Computed values

Q: What does r2SCAN+rVV10 give for the ligand transfer F* + Sn(acac)2 → acac* + SnF(acac), which hands acac to a top In atom (originally bonded to 6 F) on InF3(01-12) (1.17 nm² cell)?
A: The length of the O–In bond formed in the reaction, in the product geometry is 2.12 Å.

Q: What does r2SCAN+rVV10 give for the reaction H2O(g) → OH* + H* (dissociative adsorption; OH goes to the In rest atom and H to the In adatom) at an adatom and the nearest rest atom (bare In and bare In) on clean InN(0001) 2x2, In adatom model (surface supercell of 1.30 nm²)?
A: The product-state bond length of the newly formed O–In bond is 2.15 Å and the product-state bond length of the newly formed H–In bond is 2.07 Å.